Simulation summary

| compound | space group | system | functional | lattice constant a [Å] | lattice constant c [Å] | density [g/cm³] | mean distance to the nearest neighbour [Å] | shortest distance from Ti to its first shell of neighbours [Å] | longest distance from Ti to its first shell of neighbours [Å] |
|---|---|---|---|---|---|---|---|---|---|
| trigonal TaNb2TiCo8 | P3m1, #156 | uniaxial strain ∥ [0001]: +0.5% | PBE | 4.747 | 7.741 | 9.740 | 2.487 | 2.759 | 2.903 |